DFT results

substitutional Se on Si site 8 of plane 5, with 4 Si nearest neighbors, in wide sample 1 of an amorphous Ti0.50Si0.50 contact to Si
functional: HSE06+SOC
segregation energy E_seg from the bulk: -0.2 eV
electron barrier height shift: -0.362 eV

S substituting for Ge in plane 1 at the interface of amorphous Ti0.50(Si,Ge)0.50 on Si0.5Ge0.5 (site 3, with 2 Ti, 2 Ge and 2 Si neighbors, sample 9)
functional: PET-MAD (a learned potential, unrelaxed)
segregation energy E_seg from the bulk: -1.10 eV

P hopping along Si⁴⁺-O-Si⁴⁺ in amorphous SiO2, model A (across 5: Si-O-Si 125°) with charge +1
functional: PET-MAD (a learned potential)
energy after the jump minus energy before: -0.0724 eV
migration barrier height ΔEm: 2.08 eV

oxygen on Y(0001)
functional: BEEF-vdW (Quantum ESPRESSO)
adsorption energy of atomic oxygen at 1/4 monolayer coverage: -6.09 eV
differential adsorption energy of oxygen on going from 1/4 to 1/2 monolayer: -6.18 eV
work function at 1/4 ML relative to the clean surface: 0.18 eV
ω⊥ of adsorbed O at θ = 1/4 ML: 184 1/cm

O-covered Al(111) under a strain of +0.8%
functional: the mean of r2SCAN and BEEF-vdW
adsorption energy of atomic oxygen at 1/4 monolayer coverage: -4.47 eV
differential adsorption energy of oxygen on going from 1/4 to 1/2 monolayer: -4.88 eV
ΔE_ads(O, 1/2 → 1 ML): -5.14 eV
work function at 1/4 ML relative to the clean surface: -0.05 eV
ω⊥ of adsorbed O at θ = 1/4 ML: 383 1/cm
energy change on swapping the surface and subsurface layers under oxygen: 0.00 eV/atom

formation of H3Si–SiH(CH3)–SiH3 from SiH(CH3) and H3Si–SiH3 by insertion
functional: OrbMol (a learned potential, on PBE0 structures)
insertion barrier ΔE‡: 9.61 kJ mol⁻¹
reaction energy ΔE: -216.07 kJ mol⁻¹
singlet–triplet gap of the inserting species: 115.74 kJ mol⁻¹

Al for Ge in plane 1 (site 2, with 3 Ti, 2 Ge and 1 Si as neighbours) at a contact of amorphous Ti0.50(Si,Ge)0.50 on Si0.5Ge0.5, sample 10
functional: HSE06+SOC
segregation energy E_seg from the bulk: -0.511 eV
electron barrier height shift: 0.0707 eV

S substituting for Si in atomic layer 1 of the interface between amorphous Ti0.50Si0.50 and Si (site 1, coordinated by 3 Ti and 3 Si, sample 26)
functional: r2SCAN (VASP, relaxed)
segregation energy E_seg from the bulk: -2.28 eV
electron barrier height shift: 0.0566 eV
added volume ΔV from the dopant: 0.119 Å³

In substituting for Si in plane 3 (site 1, 4 Si neighbors) at the a-Pt0.50Si0.50/Si interface, sample 3
functional: r2SCAN (VASP, relaxed, spin orbit: False)
segregation energy E_seg from the bulk: -0.231 eV
electron barrier height shift: 0.145 eV
added volume ΔV from the dopant: 6.62 Å³

a Σ9(221) grain boundary in Cu with its roomy atom taken out and its tight atom taken out
functional: LDA (SIESTA, on a learned potential's structure, single-ζ)
area-specific resistance: 0.182 fΩ m²

elementary silicon diffusion step along the O–Si⁴⁺–O linkage in model A of the Si(111)–SiO2 boundary with -1.0% applied strain (around site 28, Si–O–Si = 148° and 127°)
functional: HSE06 (VASP, on relaxed structures, test path: True)
energy of formation relative to the atom in the silicon crystal: 3.16 eV
migration barrier height ΔEm: 1.90 eV

As for Si in plane 1 (site 1, with 1 Ge and 3 Si as neighbours) at a contact of amorphous Ti0.33(Si,Ge)0.67 on Si0.5Ge0.5, sample 3
functional: r²SCAN
added volume ΔV from the dopant: 1.32 Å³
post-dopant-removal residual energy: 0.00037 eV
absolute residual volume change after dopant removal: 0.13 Å³

Sb dopant occupying Si site 2 in layer 4 of an amorphous Ti0.50(Si,Ge)0.50 contact to Si0.5Ge0.5 (2 Ge and 2 Si nearest neighbors, sample 13)
functional: a tunnelling model on r2SCAN (VASP, relaxed)
log₁₀ of contact resistivity ρc in Ω-cm²: -9.43

a-Ti0.50Si0.50/Si contact sample 4 with interstitial B in the film (site 2, neighbors: 1 Ti, 2 Si)
functional: PET-MAD (a learned potential, unrelaxed)
segregation energy E_seg from the bulk: 1.09 eV

O-decorated Ru (10-11) grain boundary (interstitial sites 2 and 3 occupied)
functional: r2SCAN (our DFT code, relaxing)
energy of segregation per defect: -1.87 eV
γGB: -3.94 J m⁻²
excess volume: 1.41 Å

As substituting for Si in plane 2 (site 3, 4 Si neighbors) at the a-Ti0.33Si0.67/Si interface, sample 4
functional: a tunnelling model on r2SCAN (VASP, relaxed)
log₁₀ of contact resistivity ρc in Ω-cm²: -9.43